Computed values

- Mg2Sn3ZnO6 [Pm]: rev-vdW-DF2 onset energy of strong light absorption (abs. coeff. 10/μm) 2.070 eV, optical reflectivity at a wavelength of 589 nm 27.52 %, optical constant n at 589 nm 3.100, optical extinction coefficient at a wavelength of 589 nm 0.545, optical constant n at 193 nm 1.590, optical extinction coefficient at a wavelength of 193 nm 1.263